Calculated properties

Formula	Space group	Theory	Remark	Density of states within about 0.4 eV of the Fermi level [states/eV per atom]
TaNb2Mo13	P4/mmm, No. 123	HSE06	doubtful	0.357